Simulation summary

TaNa₂Cs₃O₅ (Cc) by HSE06 -> calculated smallest direct gap 3.81 eV, calculated band gap with SOC 3.81 eV
In₈Rb (I4/mmm) by r²SCAN+rVV10 -> density 6.50 g/cm3, energy relative to the most stable decomposition products 74 meV atom⁻¹, E_coh 2.51 eV atom⁻¹, density of states at the Fermi level 0.54 per eV per atom